First-principles data

| crystal | symmetry | measured | theory | result |
|---|---|---|---|---|
| BiO2 | P-1 | BiO2 (monoclinic, C2/c): optical gap = 2.0 eV (powder, UV-Vis diffuse reflectance) | LDA | calculated max. energy gap near EF 1.272 eV; calculated energy gap between occupied and unoccupied states 1.272 eV |
| Ce2U2B3C5 | Pmm2 | - | r2SCAN | atomic volume 12.3 Å3/atom |